With DFT (PBEsol), we obtain for Ba₂TiNbS₆ (P3̄m1) an E_f of -1.65 eV atom⁻¹.